Simulation summary

the reaction Ru(PhEt)(chd)* → Ru(cyclo[CH2CHCHCHCHCH])(PhEt)* + H* on Ru(10-15) precovered with 11.8 H per nm² (1.69 nm² cell, PhEt: ethylbenzene, chd: 1,3-cyclohexadiene) was studied in harmonic transition-state theory on rev-vdW-DF2 (remark: this method missed its lab check on clean surfaces' barriers; an adsorbate's ring lies on the surface, and has nearly left its metal; the barrier may be too low, as DFT didn't follow the whole path; may be too fast, as any rise to the separated fragments isn't counted), where its 200 °C forward rate constant, log10(k/s⁻¹) equals 9.6, its 300 °C forward rate constant, log10(k/s⁻¹) equals 10.1 and its 400 °C forward rate constant, log10(k/s⁻¹) equals 10.5.